r²SCAN gives cleavage on the (10-10) plane of Pd2Si (P-62m, #189) (Fe2P-type structure, cleaved across a 1.49 Å interplanar gap, Pd+Si-terminated on one face and Pd-terminated on the other) a traction at a rigid opening displacement of 0.15 Å of 13.4 GPa, a traction at a rigid opening displacement of 0.3 Å of 20.7 GPa, a traction at a rigid opening displacement of 0.45 Å of 23.9 GPa, a traction at a rigid opening displacement of 0.6 Å of 24.5 GPa, a traction at a rigid opening displacement of 0.8 Å of 22.9 GPa and a traction at a rigid opening displacement of 1.05 Å of 19.4 GPa.
r²SCAN predicts that cleavage on the (0001) plane of BeO (P63mc, #186) (wurtzite phase, 1.65 Å gap between atomic planes at the cut, one surface ending in Be, the other in O) has a traction at a rigid opening displacement of 0.15 Å of 33.6 GPa, a traction at a rigid opening displacement of 0.3 Å of 49.7 GPa, a traction at a rigid opening displacement of 0.45 Å of 56.3 GPa, a traction at a rigid opening displacement of 0.6 Å of 57.9 GPa, a traction at a rigid opening displacement of 0.8 Å of 56.2 GPa and a traction at a rigid opening displacement of 1.05 Å of 51.0 GPa.
r²SCAN gives cleavage through a sheet of Ge on Al sites in the (10-10) plane of AlN (P63mc, #186) (B4 structure, planar density of germanium atoms 1.62/nm², equivalent to 1 in 4 primitive cells of the plane, zero net cell charge, atomic layers 1.79 Å apart at the cleavage plane, each half ending in Al and N) a traction at a rigid opening displacement of 0.25 Å of 33.4 GPa, a traction at a rigid opening displacement of 0.45 Å of 39.0 GPa, a traction at a rigid opening displacement of 0.65 Å of 37.2 GPa, a traction at a rigid opening displacement of 0.9 Å of 31.0 GPa, a traction at a rigid opening displacement of 1.4 Å of 17.3 GPa and a traction at a rigid opening displacement of 2.2 Å of 5.42 GPa.
r²SCAN gives cleavage through a sheet of Ti on Mo sites in the (001) plane of MoSi2 (I4/mmm) (C11b structure, 2.44 Ti per nm² or 1 per 4 primitive cells of the plane, neutral cell, cut between atomic planes 1.33 Å apart, with Si outermost on both sides) a traction at a rigid opening displacement of 2.2 Å of 5.01 GPa.